First-principles data

According to r²SCAN, hydrogen-occupied oxygen vacancy (one H) in a-In-Ga-Zn-O, metal atomic ratio In:Ga:Zn = 3:1:2 (q = 0, H–In = 1.89 and 1.91 Å, nearest O at 2.33 Å from H) (remark: a learned potential made the glass) has a Bader charge of H of -0.41 e.
At the rev-vdW-DF2 on r²SCAN+rVV10 geometries level, Ta single atom + V_Te(top) + V_Te(bottom), same column, in free-standing 1H-MoTe2 monolayer (remark: the same calculation in r2SCAN+rVV10 missed its lab check) shows a binding energy (at its deepest site, against the free atom, positive if bound) of 6.89 eV, an energy relative to the free atom (at the transition state for passing through) of -5.95 eV, an energy relative to an adatom on the pristine sheet (at its deepest site) of -4.67 eV and an energy relative to an adatom on the pristine sheet (at the transition state for passing through) of -3.72 eV.
At the transition-state theory on ωB97M-V//r²SCAN+rVV10 level, the reaction Cl* + BuSH → SBu* + HCl (BuSH = butanethiol) on Cl-covered α-cristobalite SiO2(101) (Cl coverage 4.9 nm⁻²) (surface cell area 1.63 nm², p = 10 Pa) (remark: r2SCAN+rVV10 missed its lab check on sticking probabilities) shows a Arrhenius activation energy of the reaction from the adsorbed state (250 °C) of 1.52 eV, a log10 of the rate constant of the reaction from the adsorbed state in s⁻¹ (250 °C) of -3.2, a log10 of the reverse rate constant in s⁻¹ (250 °C) of 0.6 and a log10 of the reaction probability per collision (250 °C) of -16.5.
At the a collision-limit estimate on CCSD(T)//PBE0-D3(BJ) level, the gas-phase reaction SnCl3(OPh) → SnCl3 + OPh (remark: not checked against measurements) shows a log10 of an upper bound on the high-pressure rate constant in s⁻¹ (200 °C) of -7.5, a log10 of an upper bound on the high-pressure rate constant in s⁻¹ (300 °C) of -2.8 and a log10 of an upper bound on the high-pressure rate constant in s⁻¹ (400 °C) of 0.4.
According to GGA-PBEsol, the band of the Si-H stretch of SiH bonded to two Cl and Ge (one mode per cell) at the reacting site after the step SiH2Cl2(g) → SiHCl2* + H* (at two bonded surface atoms (bare Ge and bare Ge)) on otherwise H-saturated Ge(110) surface (lateral cell size 1.4 nm²) (remark: not checked against measurements; the product may have lower forms) has an infrared intensity (per cell, field normal to the surface) of 0.0 km/mol.
At the B3LYP-D4/C-PCM level, intermediate 1 for Si-N scission in Si(NHSiH3)3-NH2 (Si3N4 cluster model) by aqueous NH2O⁻ (3 further explicit waters, etchant at 1 mol/L, associative path; at this point: adduct) shows a Si-N distance (bond to the leaving group) of 1.862 Å, a Si-O distance (new bond) of 1.830 Å and an angle between the new bond and the bond to the leaving group of 177 degrees.
At the transition-state theory on optB88-vdW//r²SCAN+rVV10 level, H2 adsorbed on clean (0001) surface of ruthenium (surface cell area 1.01 nm², p = 10 Pa) (remark: not checked against measurements; the adsorbed molecule has a nearly broken bond) shows a log10 of the equilibrium fractional coverage by the intact molecule, ignoring reactions (250 °C) of -5.8.
According to rev-vdW-DF2, cleavage of bromine from surface-bound TiBr3, with TiBr2 and Br both staying adsorbed, on Al3Ti(110) terminated by aluminum (remark: this method puts whole depositions too far uphill; the program warned about an electronic state) has a reaction energy (each species adsorbed separately) of 0.20 eV.
According to HISS, interstitial H in amorphous In-Zn-O with an In/Zn atomic ratio of 1/2 (156-atom cell, configuration 4, Fermi energy at the conduction band edge, ½H2 reference) (remark: a learned potential made the glass; the activation energy is too high, to judge by measurements) has a lowest formation energy plus long-range migration barrier (charge +1) of 0.24 eV.
According to RPBE//rev-vdW-DF2, the surface reaction CH3NCH_ads → CH3N_ads + CH_ads at the Al/Sc-terminated (111) surface of Al3Sc has an activation barrier from the adsorbed reactant of 0.94 eV.
At the HSE level, interstitial F next to interstitial H in InGaZnO4 (space group P2/m) (Ga and Zn ordered in rows, charge +1, spin 1/2, about C1 symmetry, nucleus: In with 6 O at 2.15 to 2.26 Å, 3.16 Å from the atom with the most spin) (remark: a lower, rearranged state exists; the isotropic part lacks core polarization) shows a principal ¹¹⁵In hyperfine value (smallest in size) of -11.5 MHz, a principal ¹¹⁵In hyperfine value (middle in size) of -11.8 MHz and a principal ¹¹⁵In hyperfine value (largest in size) of -12.3 MHz.
At the r²SCAN level, AlRu (space group #221) (compressed along the [111] axis, cell otherwise free to relax) shows a distance between the Ru-Al neighbours that the load stretches most (at 0% compressive strain) of 2.582 Å, a distance between the Ru-Al neighbours that the load stretches most (at 0.8% compressive strain) of 2.584 Å, a distance between the Ru-Al neighbours that the load stretches most (at 2% compressive strain) of 2.587 Å, a distance between the Ru-Al neighbours that the load stretches most (at 4% compressive strain) of 2.593 Å, a distance between the Ru-Al neighbours that the load stretches most (at 6% compressive strain) of 2.599 Å and a distance between the Ru-Al neighbours that the load stretches most (at 8% compressive strain) of 2.605 Å.
At the rev-vdW-DF2 level, the Al3Ta(110) slab with one C atom substituted at the Ta site 4.0 Å below its Al-terminated surface (carbon relaxes away from the ideal site) (remark: this method missed its lab check on pure metals) shows a substitution energy (C taken from gaseous CH4 minus 2 H2, Ta returned to solid Ta) of 4.29 eV.
According to optB88-vdW//r²SCAN+rVV10, the reaction O-H* + WF6 → O-WF5* + HF on TiN(111) covered by a complete O layer continuing the N sublattice, with H on one third of the O atoms (lateral cell area: 0.93 nm²) (remark: not checked against measurements) has a reaction energy (from the separated reactants to the adsorbed products) of -0.43 eV, a reaction energy (from the separated reactants to the separated products) of -0.15 eV and a desorption energy of the gaseous product of 0.28 eV.
At the B2GP-PLYP-D3(BJ)//ωB97X-D3(BJ) level, gas-phase BH2(SiH3) fragmentation yielding BH2 and SiH3 (remark: not checked against measurements) shows a bond dissociation energy at 0 K of 3.57 eV.
At the HSE level, Zn/O co-substituted wurtzite Al0.67Sc0.33N (4.17% of cation sites Zn, 4.17% of anion sites O) (cell and ions relaxed to zero stress, single Al30Sc16Zn2N46O2 SQS cell) (remark: not checked against measurements) shows a lattice constant a of 3.277 Å and a lattice constant c of 4.961 Å.
At the r²SCAN ΔSCF on HSE06 geometries level, an Al atom (bonded to 5 O at 1.81 to 2.02 Å; 4.7 Å into the amorphous Al2O3 from the interface) in a stack of bilayer of a-Al2O3 on top of a-InGaZnO4 (remark: atoms' shifts narrowly missed their lab check; one small model of the interface; the frozen core made Al's shifts 12% off in test molecules) shows a core-level Al 2p binding-energy shift (relative to the mean line inside the amorphous Al2O3) of 0.44 eV.
At the PBE0-D3(BJ) level, the gas-phase reaction AuCl(PF3) → AuCl + PF3 (remark: this method missed its lab check) shows a bond dissociation enthalpy at 298 K of 229.4 kJ/mol and a reaction entropy at 298 K and 1 bar of 161 J/(mol K).
According to r²SCAN+rVV10//rev-vdW-DF2, atomic I adsorbed on Al-terminated θ-CuAl2(001) precovered with 13.7 O per nm² (simulation cell of 1.46 nm² in the surface plane) (remark: the same calculation in rev-vdW-DF2 missed its lab check on clean surfaces; the surface itself rearranges; the layer rearranges into a lower form than its reference; the layer has a lower arrangement that the search missed; may include a further rebuilding of the surface) has an adsorption energy (negative if bound) of -3.35 eV and a change in adsorption energy from the clean surface (positive if weaker) of -0.37 eV.
According to transition-state theory with Eckart tunneling on ωB97M-V//ωB97X-D3(BJ), the gas-phase reaction HN(CH3)2 + Si(OH)3(Si(OH)3) → SiH(OH)3 + Si(OH)3(N(CH3)2) (second reactant: a molecular model of an oxygen vacancy, which is an Si-Si bond; surface modeled: silica) (remark: not checked against measurements) has a log10 of the reaction probability per collision (100 °C, high-pressure limit) of -13.9, a log10 of the reaction probability per collision (200 °C, high-pressure limit) of -12.4, a log10 of the reaction probability per collision (300 °C, high-pressure limit) of -11.4 and a log10 of the reaction probability per collision (400 °C, high-pressure limit) of -10.7.
At the ωB97X-D3(BJ) level, gaseous SiCl(OEt)⁻ (doublet, anion of: chloro(ethoxo)silicon) shows a Si-Cl distance of 2.274 Å, a Si-O distance of 1.714 Å and a Cl-Si-O angle of 98 degrees.
At the LDA level, TiO2 (rutile) ((110) film clamped to the lattice of MoO2, space group Imma) (remark: not checked against measurements) shows a strain energy relative to the stress-free cell of 165.4 meV per formula unit, a mean in-plane stress (positive if tensile) of -7.2 GPa, a strain imposed on the film's plane through the basal lattice constant (positive if tensile) of 5.77 % and a strain imposed on the film's plane through lattice constant c (positive if tensile) of -5.52 %.
At the HSE level, Re at the Hf position (Re_Hf) in monoclinic HfO2 (space group #14) (M_tot = 1 μ_B at q = -2, M_tot = 0 μ_B at q = -3, metastable state at q = -2) (remark: one charge is never the lowest (negative U); such values missed their lab check) shows a relaxation energy (charge -2, from the geometry of charge -3) of 0.88 eV, a Huang Rhys factor (charge -2, from the geometry of charge -3) of 23, an effective phonon energy (charge -2, along the -2/-3 configuration coordinate) of 30 meV, a relaxation energy (charge -3, from the geometry of charge -2) of 0.84 eV, a Huang Rhys factor (charge -3, from the geometry of charge -2) of 22 and an effective phonon energy (charge -3, along the -2/-3 configuration coordinate) of 31 meV.
According to HSE06-D3(BJ)//r²SCAN+rVV10, the reaction Al(NH2)2* + F* → Al vacancy + AlF(NH2)2(g) at a top Al atom (originally bonded to 5 F) on α-AlF3(01-12), 5c site (lateral cell area of 1.92 nm²) (remark: not checked against measurements) has a desorption energy of the etch product of 5.67 eV.